Simulation summary

Crystal, Symmetry, Method, Resistivity times mean free path along worst axis [×10⁻¹⁶ Ω m²]
orthorhombic TaRhGe, #62, r²SCAN, 78.8
tetragonal Ni4CuZn5, #123, r²SCAN, 11.9